Calculations on a pair made of an oxygen interstitial and an oxygen atom occupying a nitrogen lattice site in β-silicon nitride (defect charge 0, S = 1/2, N position (3 × Si, d_avg = 1.73 Å), ~Cs point symmetry) with HSE06 yield a net spin on all the N atoms of 0.36 electrons, a net spin on all the O atoms of 0.65 electrons and a net spin on all the Si atoms of -0.01 electrons.